Calculated properties

[DFT (PBEsol)] tetragonal TiTaC₂ (P4/mmm), [100] axis strained by +2%, remaining dimensions unchanged: near-Fermi-level density of states (DOS, window half-width ≈ 0.2 eV) = 0.302 states/eV per atom, ⟨vF⟩ = 6.784 10⁵ m/s, strain energy Es = 7.418 meV atom⁻¹, longitudinal stress in uniaxial tension (+) or compression (−) = 11.08 GPa
[DFT (PBE)] trigonal RuCoNiSi₆ (P3m1): near-Fermi-level density of states (DOS, window half-width ≈ 0.2 eV) = 0.365 states/eV per atom
[DFT (PBEsol)] tetragonal TiNbO₄ (I4̄m2), +4.5% [001] uniaxial strain: near-Fermi-level density of states (DOS, window half-width ≈ 0.2 eV) = 0.608 states/eV per atom, spin polarization near the Fermi level = 71.22 %, largest single-site spin moment (m_max) = 0.451 μB, strain energy Es = 5.247 meV atom⁻¹, longitudinal stress in uniaxial tension (+) or compression (−) = 3.300 GPa
[DFT-LDA] Cu3Mg (P-3m1), at 2 GPa: near-Fermi-level density of states (DOS, window half-width ≈ 0.2 eV) = 0.299 states/eV per atom, ⟨vF⟩ = 9.551 10⁵ m/s